Computed values

Crystal; Space group; Case; Theory; Remark; Magnetic moment [μB/atom]; expt.
CrVCN; P4/mmm; -; DFT-PBE; doubtful; 0.28; -
MnPtNi₆; Fm3̄m; uniaxially strained by +1.5% along [001], zero transverse strain; DFT-PBEsol; -; 0.92; -
ZrCrN₂; P6̄m2; fixed ZrWN₂ cell; DFT-PBE; -; 0.76; -
Mn₂CuCoGe₂; P6̄m2; -; DFT-PBEsol; -; 0.99; -
Mn₂PtNi₅; P4/mmm; -; DFT-PBEsol; -; 1.17; -
MnFe₃; P4/mmm; -; DFT-PBEsol; -; 1.72; -
CoCu; R3̄m; uniaxially strained by +1.5% along [112̄0], zero transverse strain; DFT-PBE; -; 0.79; -
SrInVO₄; Pnma; -; PBE+U; -; 0.29; -
alpha-sodium iridate; -; -; optB86b-vdW; -; 0.17; -
cubic perovskite monostrontium ruthenate; -; -; DFT-PBE; doubtful; 0.44; SrRuO3 (Pnma): saturation moment per atom 0.32 μB
Li₇Mn₄CoO₁₂; C2; biaxially strained by -1% in the (001) plane; DFT-PBEsol; not the ground state; 0.56; -
Ca2Mn2O5; Pbam; -; DFT (LDA); not the ground state; 0.88; -